Computed values

With DFT (r2SCAN), we obtain for Sr2Rh4GeSb3 (P-4m2) a mean Bader basin volume V$_{Bader}$ of Sr of 18.3 Å^3, a mean Bader basin volume V$_{Bader}$ of Rh of 21.8 Å^3, a mean Bader basin volume V$_{Bader}$ of Ge of 18.6 Å^3 and a mean Bader basin volume V$_{Bader}$ of Sb of 23.5 Å^3.

With DFT (r2SCAN), we obtain for TiCrRhZn (F$\bar{4}$3m, No. 216) an intraband plasma frequency of 1.63 eV, an RMS Fermi velocity of 5.12 ×10⁵ m/s, an electrical resistivity times electron MFP of 97.0 ×10⁻¹⁶ Ω m² and a spin polarisation of the current of 100 %.

Calculations on Rb$_{4}$HgS$_{3}$ (Cc, No. 9) with r2SCAN+rVV10 yield a d$_{NN}$(Hg–S) of 2.49 Å and a d$_{NN}$(Rb–S) of 3.09 Å.

Calculations on Pd$_{6}$Pt$_{2}$Bi (C2/m, No. 12) with DFT (r2SCAN) yield a R at λ = 450 nm of 60 %, a R at λ = 550 nm of 64 %, a R at λ = 633 nm of 67 % and a R at λ = 650 nm of 67 %.

Calculations on Y2ScRu3 (Cmmm) with DFT (r2SCAN) yield a R at λ = 450 nm of 36 %, a R at λ = 550 nm of 43 %, a R at λ = 633 nm of 41 % and a R at λ = 650 nm of 41 %.

Calculations on Y4SnGeC (Cmcm) with hybrid DFT (HSE06) yield a calculated bandgap of 0.00 eV.

Calculations on Tl3AgPu2Se6 (C2/m) with r2SCAN+rVV10 yield a principal EFG component V$_{zz}$ at the Ag site of 1.95 ×10²¹ V/m² and an electric field gradient asymmetry η at the silver nucleus of 0.71.

With DFT (r2SCAN), we obtain for Ir$_{5}$Ga (Cmmm, No. 65) an intraband plasma frequency of 4.17 eV, an RMS Fermi velocity of 3.45 ×10⁵ m/s, an electrical resistivity times electron MFP of 10.8 ×10⁻¹⁶ Ω m², a lowest plasma frequency ω$_{p}$ of 3.26 eV, a largest principal plasma frequency of 4.59 eV and a ρλ along the most favorable axis of 8.81 ×10⁻¹⁶ Ω m².

With r2SCAN+rVV10, we obtain for Hg3ZrSe2Cl6 (P21/c) a hole effective mass at 7° from the a axis of 1.3 m0, a b-axis hole effective mass of 4.7 m0 and an effective hole mass along a direction tilted 7° from the normal to the a–b plane of 8.5 m0.

With DFT (r2SCAN), we obtain for Ca$_{4}$Ni$_{4}$Si$_{3}$ (Cmcm, No. 63) an intraband plasma frequency of 3.54 eV, an RMS Fermi velocity of 4.85 ×10⁵ m/s, an electrical resistivity times electron MFP of 20.9 ×10⁻¹⁶ Ω m², a lowest plasma frequency ω$_{p}$ of 0.93 eV, a largest principal plasma frequency of 5.07 eV and a ρλ along the most favorable axis of 10.9 ×10⁻¹⁶ Ω m².

Calculations on BaGdAgS$_{3}$ (Cmcm, No. 63) with r2SCAN+rVV10 yield an energy above the ground-state hull of 0.0 meV/atom, a crystal binding energy relative to isolated atoms of 5.06 eV/atom and a crystal density of 5.68 g/cc.

With r2SCAN+U, we obtain for MgFeV(P2O7)2 (P1) an incompressibility of 63 GPa.

Calculations on Rb$_{3}$TbHo$_{2}$Se$_{6}$ (C2/m, No. 12) with r2SCAN+rVV10 yield a d$_{NN}$(Ho–Se) of 2.86 Å, a d$_{NN}$(Tb–Se) of 2.88 Å and a d$_{NN}$(Rb–Se) of 3.39 Å.

Calculations on Sr$_{2}$La$_{2}$MgRu$_{3}$O$_{12}$ (P1, No. 1) with DFT (r2SCAN) yield a DOS at the Fermi level of 0.058 per eV per atom.

With r2SCAN+rVV10, we obtain for C12H13NO5 (P-1) an energy above the ground-state hull of 178 meV/atom, a crystal binding energy relative to isolated atoms of 4.97 eV/atom and a crystal density of 1.51 g/cc.

With r2SCAN+U+rVV10, we obtain for Ti3IBr7 (P1) a m$_{e}$* at 3° from [011] of 12 m0.

With DFT (r2SCAN), we obtain for SrAl2O4 (P21) a density of states effective mass for electrons of 0.44 m0, a conduction band effective density of states N$_{c}$ at 300 K of 7.2e+18 per cm³, a ΔE to next CB of 1.91 eV, a hole effective mass m$_{p}$* of 6.9 m0, a hole density-of-states effective mass of 5.7 m0 and a N$_{v}$ at 300 K of 3.4e+20 per cm³.

Calculations on Sc$_{2}$GeS (R$\bar{3}$m, No. 166) with DFT (r2SCAN) yield an interband part of Im ε(ω) at a photon energy of 3 eV of 9.4 and an interband part of Im ε(ω) at a photon energy of 5 eV of 7.0.

Calculations on Cs$_{4}$Ce$_{3}$YS$_{8}$ (R$\bar{3}$m, No. 166) with hybrid DFT (HSE06) yield a calculated bandgap of 2.81 eV.

Calculations on L10 CrPt (P4/mmm, No. 123) with DFT (r2SCAN) yield an intraband plasma frequency of 4.87 eV, an RMS Fermi velocity of 4.87 ×10⁵ m/s, an electrical resistivity times electron MFP of 10.6 ×10⁻¹⁶ Ω m², a lowest plasma frequency ω$_{p}$ of 4.80 eV, a largest principal plasma frequency of 5.02 eV and a ρλ along the most favorable axis of 10.1 ×10⁻¹⁶ Ω m².

With r2SCAN+rVV10 shifted to the HSE06 gap, we obtain for RbNaZn$_{2}$Br$_{6}$ (C2/c, No. 15) a n$_{c}$(589 nm) of 1.71, a refractive index at 589 nm for light polarized along b of 1.72 and a refractive index n at 589 nm for polarisation normal to (100) of 1.75.

Calculations on Y4Pd3Pt (Pmm2) with DFT (r2SCAN) yield an intraband plasma frequency of 4.41 eV, an RMS Fermi velocity of 5.16 ×10⁵ m/s, an electrical resistivity times electron MFP of 13.9 ×10⁻¹⁶ Ω m², a lowest plasma frequency ω$_{p}$ of 3.06 eV, a largest principal plasma frequency of 5.28 eV and a ρλ along the most favorable axis of 9.85 ×10⁻¹⁶ Ω m².

With DFT (r2SCAN), we obtain for Ba$_{3}$CrNp$_{2}$O$_{9}$ (P$\bar{3}$m1, No. 164) an energy above the ground-state hull of 4 meV/atom, a crystal binding energy relative to isolated atoms of 6.12 eV/atom, a crystal density of 7.86 g/cc and a heat of formation with spin-orbit effects included of -3.209 eV/atom.

Calculations on CaGe2VO6 (C2/c) with r2SCAN+U yield a principal EFG component V$_{zz}$ at the Ca site of -2.80 ×10²¹ V/m², an electric field gradient asymmetry η at the calcium nucleus of 0.75, a Ca NQCC (absolute value) of 2.77 MHz, a frequency of the uppermost Ca NQR line of 0.558 MHz, a principal EFG component V$_{zz}$ at the Ge site of -11.3 ×10²¹ V/m² and an electric field gradient asymmetry η at the germanium nucleus of 0.59.

With DFT (r2SCAN), we obtain for ScMn$_{2}$B$_{2}$ (I4/mmm, No. 139) a Sc 3d orbital occupancy per atom of 1.9, a scandium 3d band centre (filled states only, Fermi level at zero) of -2.63 eV, a Mn 3d orbital occupancy per atom of 5.7, a manganese 3d band centre (filled states only, Fermi level at zero) of -2.73 eV, a B 2p orbital occupancy per atom of 2.8 and a boron 2p band centre (filled states only, Fermi level at zero) of -3.30 eV.

Calculations on Ce$_{2}$YNi$_{2}$Si$_{2}$ (R$\bar{3}$m, No. 166) with DFT (r2SCAN) yield a Ni 3d orbital occupancy per atom of 8.8, a nickel 3d band centre (filled states only, Fermi level at zero) of -2.05 eV, a Si 3p orbital occupancy per atom of 3.0 and a silicon 3p band centre (filled states only, Fermi level at zero) of -2.86 eV.

With r2SCAN+U, we obtain for V(PO$_{4}$)(OH) (P$\bar{1}$, No. 2) an effective electron mass at 13° to the c direction of 2.0 m0, an electron effective mass m$_{e}$* (3° off the b-axis) of 2.7 m0 and a m$_{e}$* (2° from a*) of 19 m0.

Calculations on MgIr$_{2}$Sn (Fm$\bar{3}$m, No. 225) with DFT (r2SCAN) yield a mean Bader basin volume V$_{Bader}$ of Mg of 4.8 Å^3, a mean Bader basin volume V$_{Bader}$ of Ir of 21.8 Å^3 and a mean Bader basin volume V$_{Bader}$ of Sn of 14.3 Å^3.

Calculations on Ba$_{2}$Zn$_{2}$Al$_{3}$ (C2/m, No. 12) with DFT (r2SCAN) yield a reflectance trough wavelength of 600 nm and a R at the reflectance dip of 47 %.

With DFT (r2SCAN), we obtain for CsVO(SO$_{4}$)$_{2}$ (P2$_{1}$/c, No. 14) a calculated bandgap of 2.08 eV.

With r2SCAN shifted to the HSE06 gap with spin–orbit coupling, we obtain for NaMgBi (P4/nmm, No. 129) a static refractive index n(0) of 3.51, an ε$_{∞}$ of 12.3, a refractive index at a wavelength of 589 nm of 3.76, a birefringence in the long-wavelength limit of 0.285, a birefringence at 589 nm of 0.114 and a photon energy hν at the 1 per micron onset of direct absorption of 0.46 eV.

With DFT (r2SCAN), we obtain for Ca$_{2}$HfTaN$_{4}$ (P2/m, No. 10) a reflectance trough wavelength of 700 nm and a R at the reflectance dip of 4 %.